Simulation summary

ScCo2Ga (P4/mmm); DFT-r2SCAN; maximum sphere-projected spin moment 1.26 μB; energy by which the best altermagnetic configuration is favored over the best non-altermagnetic one -10 meV per magnetic atom
monoclinic Mn2Na2Cl7 (C2/m); r²SCAN+U+rVV10; maximum sphere-projected spin moment 4.08 μB
tetragonal Al17Fe4Yb5Si6 (P4/mmm); DFT-r2SCAN; maximum sphere-projected spin moment 0.59 μB
monoclinic ScY (C2/m); DFT-r2SCAN; maximum sphere-projected spin moment 0.24 μB